With G₀W₀@r2SCAN, we obtain for Ni2GeO4 (Fd-3m) (start: r²SCAN) a G₀W₀(r²SCAN) bandgap of 3.65 eV, a minimum direct quasiparticle gap within a single spin channel (G_0W_0, r²SCAN starting point) of 3.65 eV, a CBM spin splitting (G0W0, r²SCAN starting point) of 0.00 eV and a valence band edge spin splitting (G0W0 on r2SCAN) of 0.00 eV.